hybrid DFT (HSE06) predicts that N on O's site next to N on O's site in monoclinic ZrO2 in P21/c (charge +3, spin 1/2, on the O site with 3 Zr at a mean 2.09 Å and the O site with 3 Zr at a mean 2.09 Å, about C1 symmetry, nucleus: O with 4 Zr at 2.15 to 2.27 Å, 2.99 Å from the atom with the most spin) (remark: the sign means little, as η is near 1) has a ¹⁷O CQ of -0.52 MHz and an asymmetry of the EFG tensor of 0.97.